{"formula": "a-HfO2 with an OH site density of 6.7 sites/nm²", "case": "reaction O-H* + Hf(MeCp)2Me(OMe) → O-Hf(MeCp)2Me* + MeOH (Hf(MeCp)2Me(OMe) = methoxo(methyl)bis(methylcyclopentadienyl)hafnium) at a full inhibitor layer of ethanol (bound by EtOH + OH* → C2H5O* + H2O; 5.9 per nm²), 1.19 nm² cell, gas at 10 Pa", "xc": "transition-state theory on HSE06-D3(BJ)//r2SCAN+rVV10", "remark": "not checked against measurements; a surface atom is drawn up, over an unknown barrier; an unconfirmed saddle; one patch of a glass that a learned potential made; the separated products may be too high; with estimated vibrations", "log₁₀ of the net reaction rate per surface site (s⁻¹) at 150 °C, side reactions ignored": -29.9, "log₁₀ of the net reaction rate per surface site (s⁻¹) at 250 °C, side reactions ignored": -24.9, "log₁₀ of the net reaction rate per surface site (s⁻¹) at 350 °C, side reactions ignored": -21.6}
{"formula": "bare W(110)", "case": "H2 adsorbed on a full inhibitor layer of methanethiol (bound by MeSH → CH3S* + ½ H2; 8.1 per nm²), 1.48 nm² cell, gas at 10 Pa", "xc": "transition-state theory on optB88-vdW//r2SCAN+rVV10", "remark": "r2SCAN+rVV10 missed its lab check on layers' densities and losses", "lg θ_eq for molecular adsorption at 250 °C, with no reactions considered": -7.8}
{"formula": "bare (100) face of TiN", "case": "reaction C5H9O2* + H2 → tBuCOOH + H* at a full inhibitor layer of pivalic acid (bound by tBuCOOH → C5H9O2* + ½ H2; 3.9 per nm²), 1.78 nm² cell", "xc": "r2SCAN+rVV10", "remark": "this method missed its lab check on layers' densities and losses; a higher saddle may lie on the way; the reference surface relaxed to a lower form", "activation barrier relative to the adsorbed state [eV]": 1.90, "ΔE_TS (vs. separated reactants) [eV]": 1.68}
{"formula": "α-cristobalite SiO2(101) surface with a single-silanol density of 4.9 nm⁻²", "case": "reaction O-H* + HfCp(NMe2)3 → O-Hf(NMe2)3* + CpH (with further changes of bonds; HfCp(NMe2)3 = (cyclopentadienyl)tris(dimethylamido)hafnium), 1.63 nm² cell", "xc": "HSE06-D3(BJ)//r2SCAN+rVV10", "remark": "not checked against measurements; other bonds change too; the gaseous product is hardly bound there", "energy change of reaction from isolated reactants to adsorbed products [eV]": -1.52}